Calculated properties

Q: What does PBE give for orthorhombic In2TeS (Ima2) (+6.75% shear strain between [100] and [010]) (remark: doubtful)?
A: The mean nearest-neighbour (NN) spacing is 2.821 Å, the shortest center-to-vertex distance in the Te coordination polyhedron is 2.837 Å and the longest center-to-vertex distance in the Te coordination polyhedron is 2.845 Å.